DFT results

With r2SCAN meta-GGA, we obtain for wurtz-stannite Ag2ZnSiS4 (+2% biaxial strain in the (001) plane) a cell volume per atom of 21.3 Å^3/atom. Calculations on InGaV2O8 (space group C2/m) with PET-OMAD-S (machine-learned potential) yield a cell volume per atom of 12.5 Å^3/atom.